[DFT-PBEsol] Al3As2In3P4 (space group P3m1, no. 156): theoretical max. energy gap near EF = 0.927 eV, theoretical energy gap between occupied and unoccupied states = 0.927 eV
[MS2] tantalum aluminum carbide Ta4AlC3 (space group P6_3/mmc, no. 194), Ru replacing Ta (6-fold site), 12.5% Ru doping: electronic density of states near the Fermi level (within about 0.4 eV) = 0.358 states/eV per atom
[HISS] tantalum arsenide TaAs2 (space group C2/m, no. 12), (010) face, thickness t = 10.1 Å: theoretical energy band gap = 0.0 eV
[SevenNet-0+D3(BJ) (machine-learned potential)] zirconium tin oxide ZrSnO4 (space group C2/c, no. 15), (110) face, thickness t = 9.2 Å: surface energy = 1.4 J m⁻²
[DFT-HSE06] hafnium tantalum silicide HfTaSi, (100)-oriented film, thickness ≈ 11 Å, indices referred to the ordered cell, Mo substituted for the outermost Ta: electronic density of states near the Fermi level (within about 0.2 eV) = 0.500 states/eV per atom
[DFT-PBEsol] infinite-layer CuO2Sr, Sn replacing Cu, on 1 of 8 sublattice sites: electronic density of states near the Fermi level (within about 0.4 eV) = 0.131 states/eV per atom
[DFT-HSE06] Mo3PtS2Se2Te4 (space group Cm, no. 8) (remark: doubtful: it includes the strain energy of another functional's geometry): formation enthalpy = -0.5 eV/atom
[PBEsol+DMFT] Li2BaMnV2O8 (space group P-3): largest persistent d-electron local moment in the paramagnet = 4.760 μ_B, maximum equal-time d-shell moment = 4.786 μ_B
[DFT-PBEsol] CoNi5 intermetallic (space group P4/mmm, no. 123): transverse acoustic velocity vT in polycrystalline form = 3.521 km/s, θD from the mean sound velocity = 535.8 K
[DFT-HSE06] ordered Mg0.25Cd0.75S0.75Se0.25 (space group P3m1, no. 156), (11-20) face, thickness t = 8.3 Å: electron affinity χ = 3.7 eV
[DFT-HSE06] ordered Hg0.4Zn0.6Se0.8Te0.2 (space group Imm2, no. 44), (010) face, thickness t = 6.3 Å: theoretical min. direct gap = 1.339 eV
[DFT-PBEsol] nickel germanide Ni5Ge (space group Cmmm, no. 65), (010) face, thickness t = 15.5 Å: mean nearest-neighbour distance = 2.437 angstrom, film thickness measured between the outermost atomic centers = 13.70 angstrom, smallest interatomic separation = 2.412 angstrom
[DFT-HSE06] W3Mo2Ni intermetallic (space group Amm2, no. 38), (010) face, thickness t = 6.4 Å: theoretical energy band gap = 0.0 eV
[r2SCAN+D3(BJ)] ordered HfS1.25Se0.75 (space group P3m1, no. 156), Sc replacing Hf (site 2 of 4), on 1 of 12 sublattice sites (remark: doubtful): net spin magnetic moment per cell = 0.178 μ_B, maximum spin magnetic moment on a single atom = 0.030 μ_B
[DFT-r2SCAN] Ir2ZnAl intermetallic (space group Fm-3m, no. 225), (110) face, thickness t = 8.5 Å: electronic density of states near the Fermi level (within about 0.2 eV) = 0.469 states/eV per atom
[SG4] W13Cr3 (space group Amm2), Hf substituting for W (site 2 of 7), 1 in 26 (remark: doubtful: it includes the strain energy of another functional's geometry): ΔE_sub = 0.0 eV